{"formula": "CuPt-ordered Ga0.5Al0.5As(11-20) surface", "xc": "RPBE", "ΔE_C (RPBE) [eV]": 3.78}
{"formula": "W2B (ditungsten boride)", "sg": "No. 140", "case": "(211) facet, slab: large", "xc": "RPBE", "ΔE_C (RPBE) [eV]": 1.05, "ΔE_O (RPBE) [eV]": -1.44, "DFT-RPBE ΔΔE_ads(C − O) [eV]": 2.49}
{"formula": "Al2MnCr2Mo(001) surface", "sg": "No. 99", "xc": "RPBE", "ΔE_C (RPBE) [eV]": 1.21}
{"formula": "Ga2Zn2Sm", "sg": "No. 139", "xc": "RPBE", "ΔE_C (RPBE) [eV]": 3.03}
{"formula": "Cu8GeS6", "sg": "Pmn21", "case": "(110) surface", "xc": "RPBE", "remark": "relaxed again to a b axis 13% longer than its try's", "ΔE_C (RPBE) [eV]": 3.88}
{"formula": "FeAl (iron monoaluminide)", "sg": "No. 123", "case": "(110) facet", "xc": "RPBE", "ΔE_C (RPBE) [eV]": 2.04}
{"formula": "InZn2AgPo4", "sg": "No. 121", "xc": "RPBE", "remark": "relaxed again to a volume 10% larger than its try's", "ΔE_C (RPBE) [eV]": 5.09}
{"formula": "Zr4PTe5", "sg": "C2/m", "case": "(100) surface", "xc": "RPBE", "ΔE_C (RPBE) [eV]": 4.21}
{"formula": "Rh6NaB4(10-10) surface", "sg": "No. 191", "xc": "RPBE", "ΔE_C (RPBE) [eV]": 2.14}
{"formula": "Zn3Pt2Sm", "sg": "No. 191", "xc": "RPBE", "remark": "+3.05 eV on another face", "ΔE_C (RPBE) [eV]": 2.52}
{"formula": "chalcopyrite magnesium germanium arsenide", "xc": "RPBE", "ΔE_C (RPBE) [eV]": 3.48}
{"formula": "VNiGe", "sg": "Pnma", "case": "(210) surface", "xc": "RPBE", "ΔE_C (RPBE) [eV]": 2.31}
{"formula": "PtK6Sb2(0001) surface", "sg": "No. 166", "xc": "RPBE", "remark": "relaxed again to a volume 13% larger than its try's", "ΔE_C (RPBE) [eV]": 4.92}
{"formula": "SnZn4Ba2Si3(103) surface", "sg": "No. 99", "xc": "RPBE", "ΔE_C (RPBE) [eV]": 2.82}
{"formula": "MoSi2-type Zr2Pd", "sg": "I4/mmm", "case": "(103) surface, slab: large", "xc": "RPBE", "ΔE_C (RPBE) [eV]": 1.06}
{"formula": "orthorhombic perovskite NbSrO3", "xc": "RPBE", "remark": "+2.22 eV and +3.34 eV on other faces", "ΔE_C (RPBE) [eV]": 4.36}
{"formula": "Sc2CoCuSn2", "sg": "P3m1", "case": "(10-12) surface", "xc": "RPBE", "ΔE_C (RPBE) [eV]": 1.79}
{"formula": "Cu2S (copper(I) sulfide)", "sg": "No. 96", "case": "(102) facet", "xc": "RPBE", "ΔE_C (RPBE) [eV]": 3.83}
{"formula": "CdCu2GeTe3Se(010) surface", "sg": "No. 8", "xc": "RPBE", "remark": "relaxed again to a volume 9% larger than its try's", "ΔE_C (RPBE) [eV]": 4.12}
{"formula": "β-cadmium diphosphide(001) surface", "sg": "No. 96", "xc": "RPBE", "ΔE_C (RPBE) [eV]": 4.13}
{"formula": "TbSe2 (terbium diselenide)", "sg": "No. 14", "case": "(100) facet", "xc": "RPBE", "ΔE_C (RPBE) [eV]": 5.16}
{"formula": "Ga4Co2Mn(01-15) surface", "sg": "No. 166", "xc": "RPBE", "ΔE_C (RPBE) [eV]": 2.70}
{"formula": "Ni7Fe2Tb3(0001) surface", "sg": "No. 166", "xc": "RPBE", "ΔE_C (RPBE) [eV]": 1.69}
{"formula": "Al2Ba3Si3(010) surface", "sg": "No. 63", "xc": "RPBE", "ΔE_C (RPBE) [eV]": 3.13}